H substituting for N (next to 2 Mg and 4 Zr) in MgZr4N5 (I4/m) (1 in 15) was studied in BEEF-vdW, where its substitution energy equals 3.26 eV.